Simulation summary

| compound | space group | system | method | remark | result |
|---|---|---|---|---|---|
| KFe2O3 | C2/m | - | PBE+U | - | calculated lowest unoccupied minus highest occupied band energy on the Brillouin-zone sampling grid (can exceed the band gap, 0 if smaller than 0.1 eV) 0.00 eV |
| VTa$_2$NbO$_8$ | No. 65 | biaxial ε$_∥$ = -3%, (010) plane | rSCAN | - | electronic density of states near the Fermi level (within about 0.4 eV) 0.333 states/eV per atom; spin polarization near the Fermi level 39.68 %; max. atomic spin moment m$_s$ 2.072 μ_B |
| Ca$_2$NF | No. 164 | - | PBE+D3(BJ) | without LO-TO splitting | ω$_{max}$(Γ) 523 cm^-1 |
| GaAlAs$_2$ | No. 156 | biaxial ε$_∥$ = -1%, (0001) plane | GFN1-xTB (tight binding) | - | E(ε) − E(0) 1.955 meV/atom; half-trace of the in-plane stress tensor (compression negative) -1.406 GPa |